PET-MAD-S 1.6 (machine-learned potential) gives Al5P3Se3 (space group Pmm2) a bulk modulus of 57 GPa.
PBEsol predicts that RhNaCs2Cl6 (space group Fm-3m) has a harmonic mean of the directional hole effective masses of 3.135 m0, a VRH shear modulus G of 13.20 GPa, a polycrystalline Young's modulus (Hill) of 33.48 GPa, a single-crystal elastic constant C11 of 44.75 GPa and a single-crystal elastic constant C12 of 13.65 GPa.
MACE-MPA-0 (machine-learned potential) gives MnAl (space group Pm-3m) (-1.6% biaxial strain in the (110) plane) a volume per atom of 12.8 A^3/atom.
HSE06 predicts that Cd3MgSe2S2 (space group Cmm2) (remark: doubtful: it includes the strain energy of another functional's geometry) has a mixing energy relative to MgCd3S4 and MgCd3Se4 in the P-43m structure of 6.336 meV/atom.